Simulation summary

UNI (space group P4/nmm), sheet, 1 layer
functional: rVV10
energy of cleavage: 0.37 J m⁻²

CoNbP (space group Pnma), (010) facet, film thickness 3.6 Å
functional: mBEEF
remark: doubtful: it includes the strain energy of another functional's geometry
γ_surf: 2.39 J m⁻²